Computed values

Within r2SCAN, orthorhombic Ba3Ti3O8 (space group Cmcm) (no spin) is found to have a density of 5.67 g/cc, a cohesive energy of the solid of 6.30 eV per atom and a D(E_F) of 0.639 per eV per atom.